Simulation summary

According to PBEsol, the (10-10) surface of Nb2CP (space group P63/mmc) has a WF of 4.37 eV.
At the r²SCAN+rVV10 level, a (111) slab of Cs$_{4}$Au (space group Cmmm) shows a WF of 1.91 eV.
According to r2SCAN, the (21-31) surface of CeRu3B2 (space group P6/mmm) has a WF of 3.92 eV.
According to r2SCAN, a (111) slab of ScZr$_{2}$Si$_{2}$ (space group P4/mbm) has a WF of 4.02 eV.